r²SCAN predicts that cubic cadmium telluride (F-43m, no. 216) ((111)[-1-12] shear loading, all other σij = 0) (remark: not checked against measurements; approximate; only a few wavevectors were tested) has an ideal strength (true stress, limited by elastic instability) of 3.51 GPa and an engineering shear strain at the onset of instability of 26.2 %.